Computed values

## HfRh2P2 (P-3m1), on the lattice of HfCo2P2
DFT-PBEsol results
average DOS within approximately ±0.2 eV of the Fermi level: 0.428 states/eV per atom

## trigonal Au2CaGa2Sr (P-3m1, #164), -3% uniaxial strain along [0001], other dimensions held
DFT-r2SCAN results
remark: doubtful: the k-mesh, or the interpolation on it, may be too coarse
average DOS within approximately ±0.2 eV of the Fermi level: 0.517 states/eV per atom

## tetragonal Ag5MgSr (I-4m2, #119), -1% biaxial strain in the (001) plane
AM05 results
average DOS within approximately ±0.2 eV of the Fermi level: 0.398 states/eV per atom

## hexagonal Al2CuPtTi2 (P-6m2, #187)
r²SCAN+SOC results
average DOS within approximately ±0.2 eV of the Fermi level: 0.811 states/eV per atom

## rhombohedral PtSe6SnTi (R3, #146)
rev-vdW-DF2 results
average DOS within approximately ±0.2 eV of the Fermi level: 0.304 states/eV per atom

## monoclinic Nb2Se3 (P2_1/m, #11), +3.6% biaxial strain in the (100) plane
PBEsol+D3(BJ)-ATM results
average DOS within approximately ±0.2 eV of the Fermi level: 0.510 states/eV per atom
strain-induced change in total energy: 25.33 meV/atom
direction-averaged in-plane stress σ_ip (positive for tension): 5.497 GPa

## hexagonal B2Ir3Pu (P6/mmm, #191), +2.4% biaxial strain in the (0001) plane
MGGAC results
average DOS within approximately ±0.2 eV of the Fermi level: 0.299 states/eV per atom
spin polarization near the Fermi level: 55.96 %
maximum local spin moment: 5.337 Bohr magnetons

## tetragonal PdSb3Sc2 (P-4m2, #115)
DFT (LDA) results
remark: doubtful
average DOS within approximately ±0.2 eV of the Fermi level: 0.654 states/eV per atom